crystal & system & theory & remark & ¹⁷O quadrupolar coupling constant C_Q [MHz] & asymmetry parameter of the nuclear quadrupole interaction \\
\hline
low-density a-InGaZnO$_4$ (ρ = 4.75 g/cm³) & O atom (bonded to 1 In and 2 Ga; 2.60 Å from the defect) at an O vacancy holding one H (charge +1; as H on metal; the missing O was bonded to 1 In and 2 Ga; nearest metals In at 2.0 Å, Ga at 2.7 Å, Ga at 2.9 Å, Zn at 3.2 Å and Zn at 3.3 Å) & r²SCAN & such values missed their lab check; a learned potential made the glass; includes a lasting rearrangement of the glass & 5.52 & 0.48 \\